Computed values

Calculations on thermal ALD of Ti5Si3 on Si/Ti-terminated Ti5Si3(0001) from Ti(N(CH3)2)2Cl2, then SiH3N(CH3)2 (doses: 10 Pa for 2 s then 100 Pa for 10 s, with 5 s purges) with a mean-field microkinetic model on rev-vdW-DF2 (worse than guessing on published processes) (remark: this model missed its lab check; growth from the precursor alone may be false; the model has no sink for the precursor's carbon, so any that stays limits growth; unlimited, CVD-like growth from an endless supply of gas, off the film's composition, with solid SiC favoured; not yet steady) yield a net Si growth per cycle (300 °C) of 0.32 atoms/nm² and a net Ti growth per cycle (300 °C) of 0.16 atoms/nm². With a mean-field microkinetic model on RPBE//rev-vdW-DF2 (worse than guessing on published processes), we obtain for thermal ALD of IrSi on Si-terminated IrSi(011) (axes b < a < c) from IrCp(CO)2, then SiHCl3, then H2 (doses: 10 Pa for 2 s then 100 Pa for 10 s then 100 Pa for 10 s, with 5 s purges) (remark: this model missed its lab check; growth from the precursor alone may be false; the precursor already loosens a ligand as it lands; the model has no sink for the precursor's carbon, so any that stays limits growth; some by-products' volatility is assumed; no growth of IrSi; that may be false, as this functional puts deposition too far uphill) a net Si growth per cycle (300 °C) of 0.0091 atoms/nm². With a mean-field microkinetic model on RPBE//rev-vdW-DF2 (worse than guessing on published processes), we obtain for thermal ALD of TiSi2 on Si/Ti-terminated C54-TiSi2(131) (axes a < b < c) from TiCpCl3, then SiCl4, then H2 (doses: 10 Pa for 2 s then 100 Pa for 10 s then 100 Pa for 10 s, with 5 s purges) (remark: this model missed its lab check; the model has no sink for the precursor's carbon, so any that stays limits growth; some by-products' volatility is assumed; no growth of TiSi2; that may be false, as this functional puts deposition too far uphill) a net Si growth per cycle (100 °C) of 0.00 atoms/nm² and a net Ti growth per cycle (100 °C) of 0.00 atoms/nm². Calculations on thermal ALD of MoSi2 on the Si-terminated (112) face of MoSi2 in its tetragonal structure (MoO2Cl2 pulse then SiH3CH3 pulse) (doses: 10 Pa for 2 s then 100 Pa for 10 s, with 5 s purges) with a mean-field microkinetic model on optB88-vdW//rev-vdW-DF2 (worse than guessing on published processes) (remark: this model missed its lab check; some by-products' volatility is assumed; saturation is unsure, as dense layers rebuild the surface; no growth of MoSi2, with solid C favoured; that may be false, as this functional puts deposition too far uphill) yield a net Si growth per cycle (300 °C) of 0.011 atoms/nm². Calculations on thermal ALD of ZrSi2 on Si-terminated ZrSi2(021) (axes c < a < b) from ZrCpCl3, then SiH3Cl (doses: 10 Pa for 2 s then 100 Pa for 10 s, with 5 s purges) with a mean-field microkinetic model on rev-vdW-DF2 (worse than guessing on published processes) (remark: this model missed its lab check; the model has no sink for the precursor's carbon, so any that stays limits growth; saturation is unsure, as dense layers rebuild the surface; no growth of ZrSi2; that may be false, as this functional puts deposition too far uphill) yield a net Si growth per cycle (100 °C) of 0.00 atoms/nm², a net Zr growth per cycle (100 °C) of 0.00 atoms/nm², a net Si growth per cycle (200 °C) of 0.00 atoms/nm², a net Zr growth per cycle (200 °C) of 0.00 atoms/nm², a net Si growth per cycle (300 °C) of 0.00 atoms/nm² and a net Zr growth per cycle (300 °C) of 0.00 atoms/nm². Calculations on thermal ALD of TiSi on Si-terminated TiSi(210) (axes b < c < a) from Ti(CH3)2Cp2, then SiH4 (doses: 10 Pa for 2 s then 100 Pa for 10 s, with 5 s purges) with a mean-field microkinetic model on rev-vdW-DF2 (worse than guessing on published processes) (remark: this model missed its lab check; growth from the precursor alone may be false; the model has no sink for the precursor's carbon, so any that stays limits growth; no growth of TiSi, with solid SiC favoured; that may be false, as this functional puts deposition too far uphill; not yet steady) yield a net Si growth per cycle (300 °C) of 0.0076 atoms/nm² and a net Ti growth per cycle (300 °C) of 0.00 atoms/nm².